B3LYP-D4/C-PCM with no outer waters predicts that the water-solvated [BaF(OH)(H2O)4] complex (roughly pentagonal pyramidal, singlet) has a bond length from Ba to F of 2.442 Å, a shortest bond length from Ba to water of 2.774 Å, a longest bond length from Ba to water of 2.871 Å and a bond length from Ba to hydroxide of 2.776 Å.